| compound | case | theory | remark | result |
|---|---|---|---|---|
| amorphous In-Zn oxide (In:Zn = 1:3) | O atom (bonded to 1 In and 3 Zn; 2.78 Å from the defect) at interstitial H (charge -1; as H on metal; nearest metals Zn at 1.6 Å, Zn at 1.7 Å, In at 2.7 Å, Zn at 2.7 Å and In at 2.8 Å) | LAK on r2SCAN geometries | such values missed their lab check; a learned potential made the glass; usually not the lowest form at this charge | NQCC C_Q for ¹⁷O -3.18 MHz |
| amorphous phase of In-Ga-Zn-O with 1:2:1 cation stoichiometry | O atom (bonded to 2 Ga and 1 Zn; 2.59 Å from the defect) at an O vacancy (charge +2; the missing O was bonded to 2 Ga and 1 Zn; nearest metals Zn at 2.1 Å, Ga at 2.7 Å, Ga at 2.9 Å, Ga at 3.3 Å and Ga at 3.3 Å) | HSE06 on r2SCAN geometries | such values missed their lab check; a learned potential made the glass; includes a lasting rearrangement of the glass | NQCC C_Q for ¹⁷O 4.87 MHz |
| amorphous In-Zn oxide (In:Zn = 1:1) | O atom (bonded to 3 In and 1 Zn; 3.10 Å from the defect) at interstitial H (charge +1; as a hydroxyl; nearest metals Zn at 2.2 Å, Zn at 2.4 Å, Zn at 2.5 Å, In at 2.6 Å and In at 2.7 Å) | r2SCAN meta-GGA | such values missed their lab check; a learned potential made the glass; includes a lasting rearrangement of the glass | NQCC C_Q for ¹⁷O 3.05 MHz; EFG asymmetry parameter η 0.46 |
| amorphous phase of In-Ga-Zn-O with 3:1:2 cation stoichiometry | O atom (bonded to 2 In and 1 Ga; 2.82 Å from the defect) at interstitial H (charge -1; as a hydroxyl; nearest metals Zn at 2.4 Å, Zn at 2.4 Å, In at 2.6 Å, In at 2.7 Å and In at 2.9 Å) | r2SCAN meta-GGA | such values missed their lab check; a learned potential made the glass; the structure isn't a minimum in HSE06; it may ionize in a larger cell; metals trap two of the electrons, and in HSE06 such forms are almost never as stable as charge +1; includes a lasting rearrangement of the glass | NQCC C_Q for ¹⁷O 4.17 MHz; EFG asymmetry parameter η 0.50 |
| amorphous oxide of Ga and Zn in the atomic ratio 1:1 | O atom (bonded to 1 Ga and 3 Zn; 2.88 Å from the defect) at an O vacancy (charge +2; the missing O was bonded to 1 Ga and 3 Zn; nearest metals Ga at 2.5 Å, Zn at 2.6 Å, Zn at 2.7 Å, Zn at 2.8 Å and Ga at 3.6 Å) | r2SCAN meta-GGA | such values missed their lab check; a learned potential made the glass; includes a lasting rearrangement of the glass | NQCC C_Q for ¹⁷O -1.50 MHz; EFG asymmetry parameter η 0.82 |
| amorphous In-Ga-Zn oxide (In:Ga:Zn = 1:1:2) | O atom (bonded to 1 In, 1 Ga and 1 Zn; 2.97 Å from the defect) at interstitial H (charge +1; as a hydroxyl; nearest metals Ga at 2.5 Å, Zn at 2.6 Å, Zn at 2.6 Å, Ga at 2.7 Å and In at 2.7 Å) | r2SCAN meta-GGA | such values missed their lab check; a learned potential made the glass | NQCC C_Q for ¹⁷O 5.06 MHz; EFG asymmetry parameter η 0.34 |
| amorphous In-Ga-Zn oxide (In:Ga:Zn = 3:1:1) | O atom (neighbours Zn at 1.96 Å (which has 4 O), Zn at 1.98 Å (5 O), Zn at 2.11 Å (4 O), In at 2.14 Å (5 O); 2.5 Å from the defect) at interstitial H (charge -1; as H on metal; nearest metals Ga at 1.7 Å, In at 1.8 Å, Zn at 2.7 Å, In at 3.2 Å and In at 3.3 Å) | r2SCAN meta-GGA | such values missed their lab check; a learned potential made the glass; usually not the lowest form at this charge | NQCC C_Q for ¹⁷O -3.28 MHz; EFG asymmetry parameter η 0.32 |
| amorphous phase of In-Ga-Zn-O with 1:3:2 cation stoichiometry | O atom (bonded to 3 Ga; 3.78 Å from the defect) at interstitial H (charge +1; as a hydroxyl; nearest metals Zn at 2.5 Å, In at 2.7 Å, Zn at 2.8 Å, Ga at 3.0 Å and Zn at 3.0 Å) | r2SCAN meta-GGA | such values missed their lab check; a learned potential made the glass | NQCC C_Q for ¹⁷O 5.11 MHz; EFG asymmetry parameter η 0.25 |
| amorphous In-Ga oxide (In:Ga = 2:1) | O atom (bonded to 3 In at 2.08 to 2.12 Å), defect-free, quenched sample 1 | r2SCAN with semicore states | such values missed their lab check; a learned potential made the glass | NQCC C_Q for ¹⁷O 4.56 MHz |
| low-density a-InGaZnO₄ model with ρ = 5.53 g·cm⁻³ | O atom (bonded to 1 In and 2 Ga at 1.86 to 2.13 Å), defect-free, melt-quenched sample 4 | HSE06 on r2SCAN geometries | such values missed their lab check; a learned potential made the glass | NQCC C_Q for ¹⁷O 6.62 MHz |
| amorphous In-Ga-Zn oxide (In:Ga:Zn = 1:1:4) | O atom (bonded to 4 Zn; 3.66 Å from the defect) at an O vacancy (charge +2; the missing O was bonded to 1 Ga and 3 Zn; nearest metals Zn at 2.2 Å, Zn at 2.4 Å, Ga at 2.4 Å, Zn at 2.6 Å and Ga at 3.1 Å) | HSE06 on r2SCAN geometries | such values missed their lab check; a learned potential made the glass | NQCC C_Q for ¹⁷O 3.02 MHz |
| amorphous phase of In-Ga-Zn-O with 10:1:1 cation stoichiometry | O atom (bonded to 2 In and 1 Ga at 1.87 to 2.31 Å), defect-free, melt-quenched sample 4 | r2SCAN with semicore states | such values missed their lab check; a learned potential made the glass | NQCC C_Q for ¹⁷O 4.98 MHz |